Calculated properties

P63mc AlN(11-20) on Fd-3m Si(110) was studied in r2SCAN+rVV10, where its interfacial work of separation equals 2.28 J/m^2, its shortest interatomic distance across the interface equals 1.80 Å and its interface dipole potential equals -1.39 eV.
Within r2SCAN+rVV10, Fm-3m NaBr(100) on R-3m Cs2O(10-14), fit 2 is found to have an interfacial work of separation of 0.375 J/m^2, a shortest interatomic distance across the interface of 2.35 Å and an interface dipole potential of 2.54 eV.
orthorhombic SrCO₃ (001) on a tetragonal SrAu₂O₄ (100) substrate was studied in r2SCAN+rVV10, where its interfacial work of separation equals 1.01 J/m^2, its shortest interatomic distance across the interface equals 2.09 Å and its interface dipole potential equals -2.39 eV.
Within r2SCAN+rVV10, Pm-3m BaSnO3(100) on I4mm BaSrTi2O6(110) [perovskite (100)] is found to have an interfacial work of separation of 2.70 J/m^2, a shortest interatomic distance across the interface of 1.99 Å and an interface dipole potential of -3.23 eV.
Within r2SCAN+rVV10, trigonal Te (101̄0) on a cubic KCl (100) substrate is found to have an interfacial work of separation of 0.206 J/m^2, a shortest interatomic distance across the interface of 3.39 Å and an interface dipole potential of 0.466 eV.
Within r2SCAN+rVV10, fcc Ag (111) on a fcc Ni (100) substrate, fit 3 is found to have an interfacial work of separation of 3.13 J/m^2, a shortest interatomic distance across the interface of 2.59 Å and a contact potential of -0.528 eV.
the Ta-terminated Ta₂N (101̄1) (ε-Fe2N type)–Mo (110) interface was studied in r2SCAN+rVV10, where its interfacial work of separation equals 4.85 J/m^2, its work of adhesion Wad (at most 2γ_metal) equals 4.85 J/m^2, its angle of contact equals 64.0 degrees and its equilibrium interfacial distance d0 equals 1.86 Å.
Within r2SCAN+rVV10, Fm-3m LiF(100) on F-43m AlP(100) is found to have an interfacial work of separation of 0.649 J/m^2, a shortest interatomic distance across the interface of 1.86 Å and an interface dipole potential of -2.37 eV.
fcc Ni (100) on a rhombohedral Al₂O₃ (011̄2) substrate, fit 2 was studied in r2SCAN+rVV10 (remark: this method failed a lab check: work of separation), where its interfacial work of separation equals 1.87 J/m^2.
Within r2SCAN+rVV10, hexagonal TaSi₂ (101̄0) on a cubic CdF₂ (110) substrate (remark: this method failed a lab check: work of separation) is found to have an interfacial work of separation of 2.10 J/m^2.
Within r2SCAN+rVV10, C15 MgCu₂ (100) on a rock-salt MgO (100) substrate (remark: this method failed a lab check: work of separation) is found to have an interfacial work of separation of 0.810 J/m^2.
Within r2SCAN+rVV10, rutile RuO₂ (101) on a β-PbF₂ (110) substrate (remark: this method failed a lab check: work of separation) is found to have an interfacial work of separation of 0.778 J/m^2.
Within r2SCAN+rVV10, orthorhombic LaYO₃ (110) on a 6H SiC (0001)A substrate, fit 2 is found to have an interfacial work of separation of 2.95 J/m^2, a shortest interatomic distance across the interface of 1.66 Å and an interface dipole potential of -2.09 eV.
trigonal GeO₂ (101̄1) on a cubic CaO (100) substrate was studied in r2SCAN+rVV10, where its interfacial work of separation equals 1.23 J/m^2, its shortest interatomic distance across the interface equals 1.79 Å and its interface dipole potential equals 2.35 eV.
tetragonal MgF₂ (100) on a cubic KCl (100) substrate, fit 2 was studied in r2SCAN+rVV10, where its interfacial work of separation equals 0.219 J/m^2, its shortest interatomic distance across the interface equals 2.62 Å and its interface dipole potential equals 1.07 eV.
P4/nmm PbClF(001) on Pm-3m BaSnO3(100) was studied in r2SCAN+rVV10, where its interfacial work of separation equals 0.681 J/m^2, its shortest interatomic distance across the interface equals 2.64 Å and its interface dipole potential equals -0.326 eV.